DFT results

* one added water molecule (whole or as two hydroxyls) in amorphous In-Ga-Zn oxide (In:Ga:Zn = 3:1:1), mean over sites beside voids, Fermi level at the conduction band minimum, against water vapour: HSE06 (remark: a learned potential made the glass; not checked against measurements, and a related check on crystals missed; without dispersion) formation energy (charge 0, as two hydroxyls) -0.90 eV, formation energy (charge 0, as a whole molecule) -0.42 eV
* CH3N(CH3)NH adsorbed on N-terminated ε-TaN(10-11): RPBE//rev-vdW-DF2 (remark: the same calculation in rev-vdW-DF2 missed its lab check) formation energy (against CH4(g), NH3(g) and H2(g)) 2.68 eV
* C2H5/Ru(10-11) adsorption system: rev-vdW-DF2 (remark: this method missed its lab check) formation energy (against CH4(g) and H2(g)) 0.52 eV
* cyclo[C(CH3)CH2CH2CH2CHCH](ads) on Mo(110): r2SCAN+rVV10//rev-vdW-DF2 (remark: the same calculation in rev-vdW-DF2 missed its lab check) formation energy (against CH4(g) and H2(g)) 4.86 eV
* SiN(CH3)2 adsorbed on Si/Ti-terminated Ti5Si3(0001): rev-vdW-DF2 (remark: this method missed its lab check; the program warned about an electronic state) formation energy (against CH4(g), NH3(g), SiH4(g) and H2(g)) 0.02 eV
* cubic iridium [Fm-3m, #225], bound pair of Ir vacancies: r2SCAN (remark: this method missed its lab check on diffusion in compounds, but not in pure metals) formation energy 3.27 eV
* adsorbed SiBr on the silicon-terminated (210) surface of TiSi (indexed with b < c < a): RPBE//rev-vdW-DF2 (remark: the same calculation in rev-vdW-DF2 missed its lab check; some starts fell apart, so it may be short-lived) formation energy (against SiH4(g), HBr(g) and H2(g)) -0.62 eV
* interstitial fluorine in amorphous Ga2O3, averaged over sites, EF = CBM, ½F2 reference: r2SCAN (remark: a learned potential made the glass; not checked against measurements) formation energy (charge -1) -3.65 eV